First-principles data

Task: estimate the r2SCAN+SOC result for a Ti(In) center in fluorite-type AuIn₂ (12.5% Ti-doped).
Answer: DOS within ~0.4 eV of E_F 0.449 states/eV per atom, total magnetic moment per cell 0.840 μB, maximum atom-resolved spin moment 0.671 μB and maximum magnitude of the site-projected orbital moment 0.044 μB

Task: estimate the v2-sregTM result for a Cr(Ge) center in D03 Fe₃Ge (substitution level 1/8) (remark: doubtful).
Answer: DOS within ~0.4 eV of E_F 0.877 states/eV per atom, spin polarization around the Fermi energy -31.73 %, total magnetic moment per cell 49.03 μB and maximum atom-resolved spin moment 2.601 μB

Task: estimate the GGA-PBEsol result for Ag3Au3O4 (R-3m).
Answer: DOS within ~0.4 eV of E_F 0.486 states/eV per atom and energy of mixing ΔE_mix (reference states: Ag₃O₂ and Au₃O₂, both in space group R3̄m) -1.981 meV atom⁻¹

Q: What does HISS give for a V(Ga)⁰ center (site 1 of 3) in Al₅AsGa₃N₇ (Cm) (32 atoms/cell)?
A: The DOS within ~0.4 eV of E_F is 0.044 states/eV per atom.

Q: What does HSE06 give for a Ge(Au)⁰ center (site 4 of 7) in Au₁₄CuGe (Amm2) (32 atoms/cell)?
A: The DOS within ~0.4 eV of E_F is 0.267 states/eV per atom.

Q: What does r²SCAN give for V substituting for Ta in a sheet of TaW2S4Se2 (1 in 5) (remark: doubtful: the cells may be in different spin or electronic states, so their differences needn't come from the stated change)?
A: The DOS within ~0.4 eV of E_F is 0.262 states/eV per atom.

Task: estimate the r²SCAN result for Pb substituting for Ti in Ti3Pt (Pm-3n) (1 in 24).
Answer: DOS within ~0.4 eV of E_F 1.080 states/eV per atom

Q: What does r²SCAN give for a Cu(Fe) center (site 2 of 3) in Fe₃NiPt₄ (Pmma) (substitution level 1/12) (remark: doubtful: the cells may differ in a second way, such as a distortion that only some of them made, so their differences needn't come from the stated change)?
A: The DOS within ~0.4 eV of E_F is 0.583 states/eV per atom.

Q: What does r2SCAN+SOC give for MoTi₂Zn₂Zr (Cmmm)?
A: The DOS within ~0.4 eV of E_F is 0.797 states/eV per atom and the energy of mixing ΔE_mix (reference states: Ti₃MoZn₂ and Zr₃MoZn₂, both in space group Cmmm) is 47.07 meV atom⁻¹.

Q: What does GGA-PBEsol give for a P(B) center in AlB2-type chromium diboride (12.5% P-doped)?
A: The DOS within ~0.4 eV of E_F is 0.677 states/eV per atom, the spin polarization around the Fermi energy is 39.84 %, the total magnetic moment per cell is 6.214 μB and the maximum atom-resolved spin moment is 1.482 μB.

Q: What does N12 give for an Y(Ti) center in cubic dititanium carbide (3.12% Y-doped)?
A: The DOS within ~0.4 eV of E_F is 0.580 states/eV per atom.

Q: What does GGA-PBEsol give for a neutral Nb-on-Ir antisite in NbIrNi4 (F-43m) (24-atom cell)?
A: The DOS within ~0.4 eV of E_F is 1.059 states/eV per atom.

Task: estimate the N12 result for a V(Zn)⁰ center (12-fold site) in LaPt₄Zn₆ (P6̄m2) (33 atoms/cell).
Answer: DOS within ~0.4 eV of E_F 0.378 states/eV per atom

Q: What does GGA-PBEsol give for a Mn(Rh) center in Fe₇Rh (Im3̄m) (substitution level 1/4)?
A: The DOS within ~0.4 eV of E_F is 0.943 states/eV per atom, the spin polarization around the Fermi energy is 25.01 %, the total magnetic moment per cell is 68.8 μB and the maximum atom-resolved spin moment is 2.478 μB.

Q: What does r²SCAN give for HfN₂Ta (P3̄m1)?
A: The DOS within ~0.4 eV of E_F is 0.408 states/eV per atom.

Task: estimate the SCAN result for a Mn(V)⁰ center in Cr₂Mn₃V (P4/mmm) (24 atoms/cell) (remark: doubtful: the cells may be in different spin or electronic states, so their differences needn't come from the stated change).
Answer: DOS within ~0.4 eV of E_F 0.782 states/eV per atom and total magnetic moment per cell 8.673 μB

Q: What does HISS give for a Zn(Co) center in AlCo₂Fe (Fm3̄m) (substitution level 1/16)?
A: The DOS within ~0.4 eV of E_F is 0.257 states/eV per atom, the spin polarization around the Fermi energy is -3.24 % and the maximum atom-resolved spin moment is 3.309 μB.

Q: What does GGA-PBEsol give for a Ge(Al) center in Al₂HfPd₄Ti (P6̄m2) (substitution level 1/8)?
A: The DOS within ~0.4 eV of E_F is 0.579 states/eV per atom.

Q: What does r2SCAN+SOC give for C₂GaInNb₄ (P6̄m2)?
A: The DOS within ~0.4 eV of E_F is 0.402 states/eV per atom.

Q: What does r2SCAN+SOC give for C₇Nb₃Ta₄ (R3̄m)?
A: The DOS within ~0.4 eV of E_F is 0.328 states/eV per atom.

Q: What does r2SCAN+SOC give for an Au(Ag) center in AgCu₂In₂Ni (P3m1) (substitution level 1/6)?
A: The DOS within ~0.4 eV of E_F is 0.332 states/eV per atom.

Task: estimate the BEEF-vdW result for a Mo(Nb) center (site 1 of 2) in AsB₂Nb₄Sn (P6̄m2) (substitution level 1/16).
Answer: DOS within ~0.4 eV of E_F 0.365 states/eV per atom

Q: What does r2SCAN+SOC give for a V(Pt)⁰ center (12-fold site) in PPt₅Sc (P4/mmm) (28 atoms/cell)?
A: The DOS within ~0.4 eV of E_F is 0.246 states/eV per atom.

Task: estimate the r²SCAN result for a V(Ta)⁰ center in Nb₂Si₂Ta (P4/mbm) (30 atoms/cell).
Answer: DOS within ~0.4 eV of E_F 0.411 states/eV per atom